HSE (25% exact exchange in Si, 33% in Ge) defect energies in mass action gives Ge:Ga ([Ga] = 10^20.12 cm⁻³) grown at 800 °C (remark: an upper limit) a log10 of the compensating charge per cm³ of 12. VASP (PBEsol) gives Ta-doped WS2 (10^20.67 cm⁻³) grown at 1100 °C with an anion share of 0.6 (remark: an upper limit) a log10 of the compensating charge per cm³ of 12. HSE06 defect energies in mass action gives 4H-SiC, doped with 10^17.7 cm⁻³ Al, grown at 1400 °C with anion share 1 (remark: an upper limit) a log10 of the compensating charge per cm³ of 12. Our DFT code (r²SCAN) predicts that WSe2, doped with 10^19 cm⁻³ Nb, grown at 700 °C with anion share 0.7 (remark: an upper limit) has a log10 of the compensating charge per cm³ of 12.